Formula; Symmetry; System; Theory; Result
W3Al; Fm-3m, #225; -; r²SCAN; "rigidity modulus 73 GPa; Young modulus 200 GPa"
Ti2InC MAX phase; -; spin-orbit: if heavy; r²SCAN; ρ(300 K) for 8 nm × 8 nm wire (r2SCAN, SOC-corrected where applicable) 18.1 μΩ·cm